crystal; case; functional; remark; result
bare (0001)-oriented ruthenium surface; ordered monolayer of the carboxylic acid C7H6O2 (R-COOH → RCOO* + ½ H2, R = phenyl); optB88-vdW on rev-vdW-DF2 geometries; "not checked against measurements; a small difference, which magnifies errors"; "grafting energy per additional molecule between grafting densities of 3.17 and 3.97 nm⁻² (negative = favourable) -2.6 eV; grafting energy per additional molecule between grafting densities of 3.97 and 4.54 nm⁻² (negative = favourable) -1.7 eV"
amorphous HfO2 with 6.7×10¹⁴ OH/cm²; inhibitor layer of (diethylamino)trimethylsilane (bound by SiMe3(NEt2) + H* → SiC3H9* + C4H11N), A = 1.19 nm² per cell; rev-vdW-DF2//r2SCAN+rVV10; "r2SCAN+rVV10 missed its lab check on layers' densities and losses; one patch of a glass that a learned potential made"; "differential adsorption reaction energy per molecule, 0 → 0.8 molecules/nm² (negative = exothermic) -0.94 eV; differential adsorption reaction energy per molecule, 0.8 → 1.7 molecules/nm² (negative = exothermic) -0.98 eV; differential adsorption reaction energy per molecule, 1.7 → 2.5 molecules/nm² (negative = exothermic) -0.66 eV; differential adsorption reaction energy per molecule, 2.5 → 3.3 molecules/nm² (negative = exothermic) -0.39 eV"
bare Mo(110); inhibitor layer of thiophene (bound by thiophene → C4H4S*), 1.54 nm² cell; rev-vdW-DF2//r2SCAN+rVV10; r2SCAN+rVV10 missed its lab check on layers' densities and losses; "differential adsorption reaction energy per molecule, 0 → 0.7 molecules/nm² (negative = exothermic) -4.17 eV; differential adsorption reaction energy per molecule, 0.7 → 1.3 molecules/nm² (negative = exothermic) -4.15 eV; differential adsorption reaction energy per molecule, 1.3 → 2 molecules/nm² (negative = exothermic) -4.05 eV"
bare Cu(111); ordered monolayer of the sulfonic acid C18H38O3S (R-SO3H → RSO3* + ½ H2, R = octadecyl); BEEF-vdW on rev-vdW-DF2 geometries; "not checked against measurements; a small difference, which magnifies errors"; "grafting energy per additional molecule between grafting densities of 3.64 and 4.55 nm⁻² (negative = favourable) -2.4 eV; grafting energy per additional molecule between grafting densities of 4.55 and 5.21 nm⁻² (negative = favourable) 0.5 eV"
bare (0001)-oriented cobalt surface; ordered monolayer of the alkyne C14H26 (R-C≡CH → RCC* + ½ H2, R = dodecyl); BEEF-vdW on rev-vdW-DF2 geometries; "not checked against measurements; a small difference, which magnifies errors"; "grafting energy per additional molecule between grafting densities of 3.81 and 4.76 nm⁻² (negative = favourable) -2.3 eV; grafting energy per additional molecule between grafting densities of 4.76 and 5.44 nm⁻² (negative = favourable) -0.3 eV"
bare (0001)-oriented α-Al2O3 substrate; ordered monolayer of the carboxylic acid C13H23F3O2 (R-COOH → RCOO* + H*, R = 12,12,12-trifluorododecyl, H* on a surface anion); optB88-vdW on rev-vdW-DF2 geometries; "not checked against measurements; a small difference, which magnifies errors"; grafting energy per additional molecule between grafting densities of 2.56 and 3.41 nm⁻² (negative = favourable) -4.5 eV
amorphous SiO2 with 4.1 OH per nm²; inhibitor layer of butylamine (bound by BuNH2 + OH* → C4H10N* + H2O), 1.45 nm² cell; ωB97M-V//r2SCAN+rVV10; "r2SCAN+rVV10 missed its lab check on layers' densities and losses; one patch of a glass that a learned potential made; the full layer is unfavourable at 200 °C and 100 Pa; the slab has a lower form; this layer may not form"; "differential adsorption reaction energy per molecule, 2.8 → 3.4 molecules/nm² (negative = exothermic) 0.22 eV; differential adsorption reaction energy per molecule, 3.4 → 4.1 molecules/nm² (negative = exothermic) 0.77 eV"
clean TiN(100); inhibitor layer of 1-octanethiol (bound by OctSH → C8H17S* + ½ H2), A = 1.78 nm² per cell; RPBE//r2SCAN+rVV10; "r2SCAN+rVV10 missed its lab check on layers' densities and losses; the layer may not be full"; differential adsorption reaction energy per molecule, 5 → 5.6 molecules/nm² (negative = exothermic) 2.26 eV
amorphous Si3N4 with 4.3 NH2 and 4.3 NH per nm²; inhibitor layer of butyltrihydroxysilane (bound by Si(nBu)(OH)3 + NH2* → SiC4H11O3* + NH3), 1.16 nm² cell; r2SCAN+rVV10; "this method missed its lab check on layers' densities and losses; one patch of a glass that a learned potential made; the slab has a lower form"; "differential adsorption reaction energy per molecule, 0 → 0.9 molecules/nm² (negative = exothermic) -1.64 eV; differential adsorption reaction energy per molecule, 0.9 → 1.7 molecules/nm² (negative = exothermic) -1.62 eV; differential adsorption reaction energy per molecule, 1.7 → 2.6 molecules/nm² (negative = exothermic) -1.49 eV; differential adsorption reaction energy per molecule, 2.6 → 3.4 molecules/nm² (negative = exothermic) -1.35 eV; differential adsorption reaction energy per molecule, 3.4 → 4.3 molecules/nm² (negative = exothermic) -0.95 eV"
bare W(110); ordered monolayer of the alkyne C20H38 (R-C≡CH → RCC* + ½ H2, R = octadecyl); optB88-vdW on rev-vdW-DF2 geometries; "not checked against measurements; a small difference, which magnifies errors"; "grafting energy per additional molecule between grafting densities of 3.54 and 4.04 nm⁻² (negative = favourable) -3.9 eV; grafting energy per additional molecule between grafting densities of 4.04 and 4.72 nm⁻² (negative = favourable) -6.3 eV"
amorphous WO3 slab with a surface OH density of 4.1 per nm², modeling the native oxide on tungsten; inhibitor layer of acetylacetone (enol) (bound by Hacac → C5H7O2* + H*), A = 1.46 nm² per cell; r2SCAN+rVV10; "this method missed its lab check on layers' densities and losses; one more molecule would fit; one patch of a glass that a learned potential made; this layer may not form"; "differential adsorption reaction energy per molecule, 0 → 0.7 molecules/nm² (negative = exothermic) -1.33 eV; differential adsorption reaction energy per molecule, 0.7 → 1.4 molecules/nm² (negative = exothermic) -0.17 eV"
bare Cu2O(111); ordered monolayer of the phosphonic acid C18H39O3P (R-PO(OH)2 → RPO3H* + H*, R = octadecyl, H* on a surface anion); optB88-vdW on rev-vdW-DF2 geometries; "not checked against measurements; a non-stoichiometric surface may be more stable; a small difference, which magnifies errors; at one density or more, not every molecule is bonded to the surface; at one density or more, protons moved, so the layer isn't quite the equation's product; at one density or more, includes a rearrangement of the surface"; grafting energy per additional molecule between grafting densities of 3.23 and 4.84 nm⁻² (negative = favourable) -3.9 eV